| Crystal | Case | Functional | Remark | Percolation barrier for permeation through the glass, measured from the free gas [eV] | Diffusion activation energy E_D (maximum along the most favourable pathway through the glass, measured from the most stable site) [eV] |
|---|---|---|---|---|---|
| low-k organosilicate glass (SiCOH) with a 2:3 CH3:Si ratio (Si27C18O45H54 supercell) | one He atom, at the bottleneck of one simulation cell, centered 1.77 Å from the nearest atom of the unperturbed glass, shortest guest–host contact He···H 2.18 Å | rev-vdW-DF2 on r²SCAN+rVV10 geometries | not checked against measurements; the glass is a bond-switching model | 0.11 | 0.16 |